CuPdO2 [Pmna] (temperature: 300) was studied in Boltzmann equation in PET-OMat, on a structure that the potential relaxed and DFT didn't (remark: without scattering by spins), where its average phonon thermal conductivity at room temperature from Boltzmann transport with an ML potential equals 35.04 W/(m·K), its lattice thermal conductivity along the most conductive direction at room temperature from the Boltzmann transport equation with a machine-learned potential equals 38.90 W/(m·K), its LTC in the most thermally resistive direction at room temperature from the phonon Boltzmann equation with MLIP force constants equals 30.23 W/(m·K), its highest-to-lowest directional ratio of lattice thermal conductivity κl at room temperature obtained by solving the BTE with a machine learning potential (MLP) equals 1.29, its Tr(κL)/3 of the isotope-pure crystal at room temperature from the phonon Boltzmann equation with an ML interatomic potential equals 36.58 W/(m·K) and its BTE-calculated a-axis lattice thermal conductivity κL at room temperature using a machine learning potential (MLP) equals 38.90 W/(m·K).